First-principles data

| Compound | Symmetry | Theory | Remark | Alloy formation enthalpy from the Pm-3n parent compounds W3Au and Ta3Au [meV per atom] |
|---|---|---|---|---|
| Ta2WAu | Ama2, No. 40 | r²SCAN+SOC | doubtful: it includes the strain energy of another functional's geometry | -10.89 |